{"formula": "Ag(111)-supported Pt6 cluster", "case": "no reaction with the surface", "xc": "RPBE", "remark": "the same calculation in r2SCAN+rVV10 missed its lab check; the program warned about an electronic state", "energy of the heaped or upright form less the flat-lying form [eV]": 1.02}